Calculated properties

## Bi3Sc4Sb (#221)
LAK results
remark: doubtful: it includes the strain energy of another functional's geometry
formation energy referenced to the Fm-3m phases of ScSb and ScBi: 4.186 meV atom⁻¹